Computed values

Compound; Space group; Method; Result
Ga5Al2; C2/c, no. 15; r²SCAN; "electric field gradient Vzz at Al -1.42 ×10²¹ V/m²; η of the EFG at Al 0.42; absolute value of the nuclear quadrupole coupling constant of aluminum 5.05 MHz; maximum aluminum nuclear quadrupole resonance (NQR) frequency 1.47 MHz"
Sc3P2Se; P6_3/mmc, no. 194; r²SCAN; "electric field gradient Vzz at P 0.58 ×10²¹ V/m²; η of the EFG at P 0.00; electric field gradient Vzz at Se 1.51 ×10²¹ V/m²; η of the EFG at Se 0.00"
Y3Co2Sn7; Cmmm, no. 65; r²SCAN; "electric field gradient Vzz at Co -0.86 ×10²¹ V/m²; η of the EFG at Co 1; absolute value of the nuclear quadrupole coupling constant of cobalt 8.78 MHz; maximum cobalt nuclear quadrupole resonance (NQR) frequency 1.68 MHz"
CaPb3Zr4O12; P1; r²SCAN; "electric field gradient Vzz at Ca 1.61 ×10²¹ V/m²; η of the EFG at Ca 0.43; absolute value of the nuclear quadrupole coupling constant of calcium 1.59 MHz; maximum calcium nuclear quadrupole resonance (NQR) frequency 0.334 MHz"
VCo5Ir6; Immm, no. 71; r²SCAN; "electric field gradient Vzz at V -1.32 ×10²¹ V/m²; η of the EFG at V 0.18; absolute value of the nuclear quadrupole coupling constant of vanadium 1.66 MHz; maximum vanadium nuclear quadrupole resonance (NQR) frequency 0.355 MHz"
La2AsO2; I4/mmm, no. 139; r²SCAN; "electric field gradient Vzz at La 4.05 ×10²¹ V/m²; η of the EFG at La 0.00; absolute value of the nuclear quadrupole coupling constant of lanthanum 20.2 MHz; maximum lanthanum nuclear quadrupole resonance (NQR) frequency 4.32 MHz; electric field gradient Vzz at As -26.5 ×10²¹ V/m²; η of the EFG at As 0.00"
Mn4O7F; P2_1, no. 4; r2SCAN+U; "electric field gradient Vzz at F 10.7 ×10²¹ V/m²; η of the EFG at F 0.81"
CaMnAl11; C2/m, no. 12; r²SCAN; "electric field gradient Vzz at Ca -0.96 ×10²¹ V/m²; η of the EFG at Ca 0.53; absolute value of the nuclear quadrupole coupling constant of calcium 0.952 MHz; maximum calcium nuclear quadrupole resonance (NQR) frequency 0.198 MHz; electric field gradient Vzz at Mn 1.40 ×10²¹ V/m²; η of the EFG at Mn 0.13"
CuGa3Cr8Se16; P-4m2, no. 115; r²SCAN; "electric field gradient Vzz at Cu 0.15 ×10²¹ V/m²; η of the EFG at Cu 0.00; absolute value of the nuclear quadrupole coupling constant of copper 0.774 MHz; maximum copper nuclear quadrupole resonance (NQR) frequency 0.387 MHz"
PtAuIn4; P4/mmm; r²SCAN; "electric field gradient Vzz at In -4.63 ×10²¹ V/m²; η of the EFG at In 0.84; absolute value of the nuclear quadrupole coupling constant of indium 86.4 MHz; maximum indium nuclear quadrupole resonance (NQR) frequency 13.5 MHz"
Na3CaEu2BiSb2; Amm2, no. 38; r2SCAN+rVV10; "electric field gradient Vzz at Sb -2.18 ×10²¹ V/m²; η of the EFG at Sb 0.22; absolute value of the nuclear quadrupole coupling constant of antimony 28.6 MHz; maximum antimony nuclear quadrupole resonance (NQR) frequency 8.50 MHz"
Rb4La3AcSe8; R-3m, no. 166; r2SCAN+rVV10; "electric field gradient Vzz at La 4.29 ×10²¹ V/m²; η of the EFG at La 0.23; absolute value of the nuclear quadrupole coupling constant of lanthanum 21.3 MHz; maximum lanthanum nuclear quadrupole resonance (NQR) frequency 4.55 MHz; electric field gradient Vzz at Ac 11.8 ×10²¹ V/m²; η of the EFG at Ac 0.00"